Calculated properties

| crystal | space group | case | theory | V/N [Å^3/atom] |
|---|---|---|---|---|
| hexagonal PtPdSi | No. 189 | under biaxial strain of -0.5% in the (0001) plane | r2SCAN+SOC | 14 |